DFT results

| compound | symmetry | functional | remark | ΔH<sub>f</sub> [eV per atom] |
|---|---|---|---|---|
| GeSb2Se4 | R-3m | vdW-DF-C09 | - | -0.09 |
| NaAlTe<sub>2</sub> | Amm2, No. 38 | r²SCAN+rVV10 | doubtful: it includes the strain energy of another functional's geometry | -0.55 |